| Compound | Space group | Case | Method | Remark | Result |
|---|---|---|---|---|---|
| trirutile Bi₂MgO₆ | - | [001] axis strained uniaxially by +2% | r²SCAN | - | min. optical phonon freq. at Γ (imag. as negative) 69.11 cm⁻¹ |
| RbCl2 | I4/mmm | - | HSE | - | min. optical phonon freq. at Γ (imag. as negative) 29.06 cm⁻¹ |
| hcp ruthenium | - | - | MACE-MPA-0 (machine-learned potential) | - | min. optical phonon freq. at Γ (imag. as negative) 180.3 cm⁻¹ |
| GaNiTa | F4̄3m | +1% equibiaxial strain in (001) | r²SCAN | - | min. optical phonon freq. at Γ (imag. as negative) 194.5 cm⁻¹ |
| Zn5Se3STe | Cm | -1% biaxial strain in the (001) plane | GGA-PBEsol | - | min. optical phonon freq. at Γ (imag. as negative) 46.62 cm⁻¹ |
| ZnCd₂S₂Te | Imm2 | - | PET-OMAD-S (machine-learned potential) | - | min. optical phonon freq. at Γ (imag. as negative) 43.17 cm⁻¹; average κ_L at 300 K 6.037 W/m·K; average κ_L at 300 K (isotopically pure) 6.231 W/m·K |
| In₄TaHf | P4/mmm | - | HSE | - | min. optical phonon freq. at Γ (imag. as negative) 61.56 cm⁻¹ |
| CuCl₃ | C2/m | - | rVV10 | not the ground state | min. optical phonon freq. at Γ (imag. as negative) 91.84 cm⁻¹ |